First-principles data

[DFT (r2SCAN)] BaFeO2F (P4/mmm): total magnetic moment per atom = 0.00 Bohr magnetons per atom
[DFT (r2SCAN)] RaZnTe2 (I-4m2): density ρ = 6.59 g/cm3, cohesive energy per atom = 3.05 eV/atom
[hybrid DFT (HSE06)] LiCu2SbS4 (No. 121): total magnetic moment per atom = 0.00 Bohr magnetons per atom
[DFT (r2SCAN)] KYPdSn (No. 216): density ρ = 6.46 g/cm3, energy relative to competing phases = 424 meV atom⁻¹, cohesive energy per atom = 3.40 eV/atom
[r²SCAN+U] RbCrHfF7 (No. 12) (remark: the magnetic order is undecided): total magnetic moment per atom = 0.00 Bohr magnetons per atom
[DFT (r2SCAN)] Ta2Ni3 (No. 71): G-modulus = 46 GPa, elastic modulus (E) = 128 GPa
[DFT (r2SCAN)] WMn3B4 (Cm): atomic volume = 9.1 Å^3/atom
[DFT (r2SCAN)] Li2H4S3 (No. 5): calculated bandgap = 3.97 eV
[r²SCAN+rVV10] Ag2Hg3S4 (Pban): bulk elastic modulus = 30 GPa
[DFT (r2SCAN)] RbPdAuCl4 (No. 14): E_f = -1.00 eV/atom
[PBEsol+U+V] CoSO4 (No. 82): d-state share of the valence band edge calculated with PBEsol+U+V = 10 %, mean Hubbard parameter U from linear-response calculations = 8.27 eV, metal–ligand Hubbard ⟨V⟩ (LR) = 1.49 eV
[r²SCAN+rVV10] PbMg2I6 (No. 162): E_f = -1.04 eV/atom
[DFT (r2SCAN)] Ba2HfTiO6 (No. 99): total magnetic moment per atom = 0.00 Bohr magnetons per atom
[DFT (r2SCAN)] NaMoSe2 (No. 2): density ρ = 5.73 g/cm3, energy relative to competing phases = 82 meV atom⁻¹, cohesive energy per atom = 3.77 eV/atom
[HSE06+D3] FeSc2CrN4 (No. 69): highest magnetic moment on any atom = 3.86 μ_B, magnetic polarization J = 0.00 T
[DFT-PBEsol] EuSiF6 (No. 166): non-f band gap (PBEsol, valence from the Hubbard-I limit) = 7.5 eV